Calculated properties

| Formula | Symmetry | System | Method | Remark | Result |
|---|---|---|---|---|---|
| cubic indium phosphide | F-43m | relaxed (111)[11-2] shear, constant hydrostatic P = 8 GPa, stress and strain measured from the pressurized state | DFT (r2SCAN) | - | Cauchy shear stress at 21% shear strain 2.92 GPa; Cauchy shear stress at 24.5% shear strain 3.07 GPa; Cauchy shear stress at 28% shear strain 3.14 GPa; Cauchy shear stress at 31.5% shear strain 3.14 GPa; Cauchy shear stress at 35% shear strain 3.01 GPa |
| hexagonal tantalum nitride | P-6m2 | WC structure, sheared on the (11-22) plane in the [11-2-3] direction, all other stresses zero | DFT (r2SCAN) | - | Cauchy shear stress at 21% shear strain 49.7 GPa; Cauchy shear stress at 24.5% shear strain 52.4 GPa; Cauchy shear stress at 28% shear strain 51.3 GPa |
| cubic strontium titanate | Pm-3m | cubic perovskite lattice, sheared along [110] on the (001) plane, other strains unconstrained | RPBE | in r2SCAN the structure is unstable, or nearly so, even before it's strained | Cauchy shear stress at 21% shear strain 21.6 GPa; Cauchy shear stress at 24.5% shear strain 24.4 GPa; Cauchy shear stress at 28% shear strain 26.3 GPa; Cauchy shear stress at 31.5% shear strain 27.1 GPa; Cauchy shear stress at 35% shear strain 26.5 GPa; Cauchy shear stress at 38.5% shear strain 25.0 GPa |
| rhombohedral lithium tantalate | R3c | LiNbO<sub>3</sub> structure, sheared on the (0001) plane in the [1-100] direction, all other stresses zero | DFT (PBEsol) | - | Cauchy shear stress at 15.8% shear strain 8.06 GPa; Cauchy shear stress at 17.5% shear strain 7.53 GPa |
| AlN | P63mc | wurtzite structure, under a constant hydrostatic pressure of 4 GPa, in shear on (0001) along [1-100], other stresses relaxed, stress and strain counted from the hydrostatic state | DFT (PBEsol) | - | Cauchy shear stress at 1.4% shear strain 1.57 GPa; Cauchy shear stress at 3.5% shear strain 3.89 GPa; Cauchy shear stress at 7% shear strain 7.56 GPa; Cauchy shear stress at 10.5% shear strain 10.8 GPa; Cauchy shear stress at 14% shear strain 13.5 GPa; Cauchy shear stress at 17.5% shear strain 15.6 GPa |
| germanium | Fd-3m | ordered alloy with Si substituting for 1 of 8 Ge atoms, P-43m Ge<sub>7</sub>Si cell, zero net charge, (111)[11-2] shear deformation with all other strains free to relax | DFT (r2SCAN) | - | Cauchy shear stress at 21% shear strain 6.27 GPa; Cauchy shear stress at 24.5% shear strain 6.49 GPa; Cauchy shear stress at 28% shear strain 6.60 GPa; Cauchy shear stress at 29.8% shear strain 6.62 GPa; Cauchy shear stress at 31.5% shear strain 6.61 GPa; Cauchy shear stress at 33.2% shear strain 6.45 GPa |
| cubic nickel | Fm-3m | shear plane (111), shear direction [11-2], remaining stresses zero | DFT (PBEsol) | - | Cauchy shear stress at 15.8% shear strain 6.07 GPa; Cauchy shear stress at 17.5% shear strain 5.86 GPa |
| Si | Fd-3m | ordered alloy with Ge on 1 of 2 Si sites, neutral SiGe cell of symmetry F-43m, in shear on (111) along [11-2], other stresses relaxed | RPBE | - | Cauchy shear stress at 21% shear strain 6.25 GPa; Cauchy shear stress at 24.5% shear strain 6.42 GPa; Cauchy shear stress at 28% shear strain 6.51 GPa; Cauchy shear stress at 29.9% shear strain 6.55 GPa; Cauchy shear stress at 31.5% shear strain 6.53 GPa; Cauchy shear stress at 33.2% shear strain 6.41 GPa |
| rhombohedral alumina | R-3c | corundum structure, (0001)[-1100] shear, all other stress components relaxed | DFT (PBEsol) | past the first instability in r2SCAN | Cauchy shear stress at 21% shear strain 22.7 GPa; Cauchy shear stress at 22.5% shear strain 22.9 GPa; Cauchy shear stress at 24.5% shear strain 22.5 GPa; Cauchy shear stress at 28% shear strain 19.1 GPa |
| cubic ruthenium aluminide | Pm-3m | shear plane (123), shear direction [-1-11], remaining stresses zero | DFT (PBEsol) | - | Cauchy shear stress at 1.4% shear strain 1.37 GPa; Cauchy shear stress at 3.5% shear strain 3.39 GPa; Cauchy shear stress at 7% shear strain 6.63 GPa; Cauchy shear stress at 10.5% shear strain 9.64 GPa; Cauchy shear stress at 14% shear strain 12.3 GPa; Cauchy shear stress at 17.5% shear strain 14.4 GPa |
| HfO2 | P21/c | baddeleyite structure, axes a < b < c, β = 100°, in shear on (110) along [001], other stresses relaxed | DFT (r2SCAN) | - | Cauchy shear stress at 13.6% shear strain 11.1 GPa |
| cubic molybdenum | Im-3m | shear plane (110), shear direction [001], remaining stresses zero | RPBE | - | Cauchy shear stress at 1.4% shear strain 1.34 GPa; Cauchy shear stress at 3.5% shear strain 3.39 GPa; Cauchy shear stress at 7% shear strain 6.72 GPa; Cauchy shear stress at 10.5% shear strain 9.86 GPa; Cauchy shear stress at 14% shear strain 12.8 GPa; Cauchy shear stress at 17.5% shear strain 15.3 GPa |
| Al | Fm-3m | in shear on (110) along [001], other stresses relaxed | DFT (PBEsol) | past the first instability in r2SCAN | Cauchy shear stress at 21% shear strain 7.22 GPa; Cauchy shear stress at 24.5% shear strain 7.97 GPa; Cauchy shear stress at 28% shear strain 8.49 GPa; Cauchy shear stress at 31.5% shear strain 8.57 GPa; Cauchy shear stress at 33.2% shear strain 8.43 GPa; Cauchy shear stress at 35% shear strain 7.88 GPa |
| gallium arsenide | F-43m | ordered alloy with P substituting for 1 of 4 As atoms, P-43m Ga<sub>4</sub>As<sub>3</sub>P cell, zero net charge, (111)[11-2] shear deformation with all other strains free to relax | DFT (r2SCAN) | - | Cauchy shear stress at 21% shear strain 5.81 GPa; Cauchy shear stress at 24.5% shear strain 6.28 GPa; Cauchy shear stress at 28% shear strain 6.55 GPa; Cauchy shear stress at 31.5% shear strain 6.67 GPa; Cauchy shear stress at 35% shear strain 6.66 GPa; Cauchy shear stress at 38.5% shear strain 6.69 GPa |
| hexagonal gallium nitride | P6<sub>3</sub>mc | wurtzite phase, under pure shear stress on the (11-22) plane in the [11-2-3] direction | DFT (PBEsol) | - | Cauchy shear stress at 1.4% shear strain 1.72 GPa; Cauchy shear stress at 3.5% shear strain 4.29 GPa; Cauchy shear stress at 7% shear strain 8.51 GPa; Cauchy shear stress at 10.5% shear strain 12.4 GPa; Cauchy shear stress at 14% shear strain 15.9 GPa; Cauchy shear stress at 17.5% shear strain 18.7 GPa |
| cubic silicon carbide | F-43m | shear plane (111), shear direction [1-10], remaining stresses zero | RPBE | - | Cauchy shear stress at 21% shear strain 25.4 GPa; Cauchy shear stress at 24.5% shear strain 27.6 GPa; Cauchy shear stress at 28% shear strain 29.2 GPa; Cauchy shear stress at 31.5% shear strain 30.1 GPa; Cauchy shear stress at 35% shear strain 30.6 GPa; Cauchy shear stress at 38.5% shear strain 30.1 GPa |
| cubic palladium | Fm-3m | shear plane (111), shear direction [11-2], remaining stresses zero | DFT (PBEsol) | - | Cauchy shear stress at 1.4% shear strain 0.49 GPa; Cauchy shear stress at 3.5% shear strain 1.07 GPa; Cauchy shear stress at 7% shear strain 1.65 GPa; Cauchy shear stress at 10.5% shear strain 1.92 GPa; Cauchy shear stress at 14% shear strain 2.15 GPa; Cauchy shear stress at 17.5% shear strain 2.37 GPa |
| hexagonal silicon nitride | P6<sub>3</sub>/m | β-Si<sub>3</sub>N<sub>4</sub> type, pure shear stress on the (10-10) plane in the [-12-10] direction | DFT (PBEsol) | past the peak, where the crystal may have given way | Cauchy shear stress at 24.9% shear strain 18.9 GPa |
| cubic gold | Fm-3m | shear plane (110), shear direction [001], remaining stresses zero | DFT (PBEsol) | past the first instability in r2SCAN | Cauchy shear stress at 10.5% shear strain 2.89 GPa; Cauchy shear stress at 14% shear strain 3.31 GPa; Cauchy shear stress at 17.5% shear strain 3.42 GPa; Cauchy shear stress at 21% shear strain 3.41 GPa; Cauchy shear stress at 24.5% shear strain 3.30 GPa |
| cubic cobalt disilicide | Fm-3m | fluorite-type structure, under a constant hydrostatic pressure of 8 GPa, in shear on (001) along [110], other stresses relaxed, stress and strain counted from the hydrostatic state | DFT (r2SCAN) | - | Cauchy shear stress at 1.4% shear strain 1.52 GPa; Cauchy shear stress at 3.5% shear strain 3.82 GPa; Cauchy shear stress at 7% shear strain 7.40 GPa; Cauchy shear stress at 10.5% shear strain 10.2 GPa |
| cubic tungsten | Im-3m | relaxed (112)[-1-11] shear, constant hydrostatic P = 8 GPa, stress and strain measured from the pressurized state | DFT (PBEsol) | - | Cauchy shear stress at 19.2% shear strain 19.3 GPa; Cauchy shear stress at 21% shear strain 18.6 GPa |
| cubic iridium | Fm-3m | shear plane (110), shear direction [001], remaining stresses zero | DFT (r2SCAN) | - | Cauchy shear stress at 1.4% shear strain 3.88 GPa; Cauchy shear stress at 3.5% shear strain 9.63 GPa; Cauchy shear stress at 7% shear strain 18.8 GPa; Cauchy shear stress at 10.5% shear strain 27.1 GPa |
| tetragonal molybdenum disilicide | I4/mmm | C11b structure, (001)[100] shear, all other stress components relaxed | DFT (r2SCAN) | - | Cauchy shear stress at 21% shear strain 36.3 GPa; Cauchy shear stress at 23.2% shear strain 37.0 GPa; Cauchy shear stress at 23.9% shear strain 37.0 GPa; Cauchy shear stress at 24.5% shear strain 36.8 GPa; Cauchy shear stress at 25.4% shear strain 36.1 GPa; Cauchy shear stress at 26.2% shear strain 34.7 GPa |
| hexagonal zinc oxide | P6<sub>3</sub>mc | wurtzite phase, under pure shear stress on the (11-20) plane in the [0001] direction | DFT (PBEsol) | - | Cauchy shear stress at 21% shear strain 7.54 GPa; Cauchy shear stress at 24.5% shear strain 8.66 GPa |
| cubic niobium | Im-3m | shear plane (112), shear direction [-1-11], remaining stresses zero | DFT (r2SCAN) | - | Cauchy shear stress at 1.4% shear strain 0.23 GPa |
| Pt | Fm-3m | in shear on (001) along [110], other stresses relaxed | RPBE | sensitive to the electronic smearing; past the first instability in r2SCAN | Cauchy shear stress at 7% shear strain 3.10 GPa; Cauchy shear stress at 10.5% shear strain 3.86 GPa; Cauchy shear stress at 12.2% shear strain 4.10 GPa; Cauchy shear stress at 14% shear strain 4.25 GPa; Cauchy shear stress at 15.4% shear strain 4.28 GPa; Cauchy shear stress at 17.5% shear strain 4.19 GPa |
| hexagonal zirconium diboride | P6/mmm | AlB<sub>2</sub> structure, sheared on the (11-22) plane in the [11-2-3] direction, all other stresses zero | DFT (PBEsol) | - | Cauchy shear stress at 1.4% shear strain 2.64 GPa; Cauchy shear stress at 3.5% shear strain 6.57 GPa; Cauchy shear stress at 7% shear strain 12.9 GPa; Cauchy shear stress at 10.5% shear strain 18.8 GPa; Cauchy shear stress at 14% shear strain 24.6 GPa; Cauchy shear stress at 17.5% shear strain 30.0 GPa |
| cubic rhodium | Fm-3m | shear plane (111), shear direction [-1-12], remaining stresses zero | RPBE | - | Cauchy shear stress at 1.4% shear strain 1.80 GPa; Cauchy shear stress at 3.5% shear strain 4.56 GPa; Cauchy shear stress at 7% shear strain 9.10 GPa; Cauchy shear stress at 10.5% shear strain 13.2 GPa; Cauchy shear stress at 14% shear strain 16.3 GPa; Cauchy shear stress at 17.5% shear strain 17.9 GPa |
| trigonal silica | P3<sub>1</sub>21 | α-quartz phase, sheared on the (01-11) plane in the [-12-1-3] direction, remaining stresses relaxed to zero | DFT (r2SCAN) | the indices depend on the axes' setting, which may be turned 180° about c from the usual one | Cauchy shear stress at 1.4% shear strain 0.48 GPa; Cauchy shear stress at 3.5% shear strain 1.18 GPa; Cauchy shear stress at 7% shear strain 2.28 GPa; Cauchy shear stress at 10.5% shear strain 3.30 GPa; Cauchy shear stress at 14% shear strain 4.33 GPa; Cauchy shear stress at 17.5% shear strain 5.48 GPa |
| cubic tantalum | Im-3m | relaxed (112)[-1-11] shear, constant hydrostatic P = 8 GPa, stress and strain measured from the pressurized state | DFT (PBEsol) | - | Cauchy shear stress at 1.4% shear strain 0.97 GPa; Cauchy shear stress at 3.5% shear strain 2.39 GPa; Cauchy shear stress at 7% shear strain 4.63 GPa; Cauchy shear stress at 10.5% shear strain 6.06 GPa; Cauchy shear stress at 14% shear strain 7.04 GPa |
| tetragonal tungsten disilicide | I4/mmm | C11b structure, (110)[1-11] shear, all other stress components relaxed | DFT (PBEsol) | - | Cauchy shear stress at 21% shear strain 28.0 GPa; Cauchy shear stress at 24.5% shear strain 28.6 GPa; Cauchy shear stress at 28% shear strain 27.8 GPa |
| cubic aluminum arsenide | F-43m | shear plane (111), shear direction [1-10], remaining stresses zero | DFT (r2SCAN) | - | Cauchy shear stress at 21% shear strain 6.15 GPa; Cauchy shear stress at 24.5% shear strain 6.75 GPa; Cauchy shear stress at 28% shear strain 7.24 GPa; Cauchy shear stress at 31.5% shear strain 7.56 GPa; Cauchy shear stress at 35% shear strain 7.64 GPa; Cauchy shear stress at 38.5% shear strain 7.38 GPa |